According to PBEsol, ZnAl2HfN4 in No. 6 (remark: without LO-TO splitting) has a highest-frequency Γ mode without LO–TO splitting of 760 cm^-1.

At the r2SCAN level, TaWMoN3 in R3 (+0.75% uniaxial strain along [0001]) shows a mean strain normal to the load axis of -0.195 %.

According to WC, ZnTe in No. 181 ((11-20) plane strained biaxially by -1.2%) has a hole conductivity effective mass (directional harmonic mean) of 0.124 m_0, a strain energy of 2.332 meV per atom and an avg. in-plane stress (+ = tension) of -1.207 GPa. Experimentally, unstrained ZnTe (zincblende, F-43m) has a hole mass of 0.65 m_e.

At the LAK level, Bi6O8S in R-3 shows a calculated smallest direct gap of 2.729 eV.

At the PET-OMat-S (machine-learned potential) level, TaRhCo2 in P4/mmm (-1% biaxial strain in the (100) plane) shows an average volume per atom of 12.9 Å³/atom.

At the WC level, Ti2MnIr2PdAl2 in No. 115 ((001) plane strained biaxially by +2.4%) shows an electronic DOS in a window of about ±0.2 eV centered on the Fermi energy of 0.372 states/eV per atom.

At the rev-vdW-DF2 level, GaNbF8 in No. 65 shows a median optical transition energy of 9.473 eV.

At the r2SCAN level, Fe3PdNi12 in No. 123 (under +1.5% shear between [001] and [110]) shows an electronic DOS in a window of about ±0.4 eV centered on the Fermi energy of 0.739 states/eV per atom, a near-EF spin polarization of -61.52 % and a maximum spin magnetic moment on a single atom of 3.133 μB.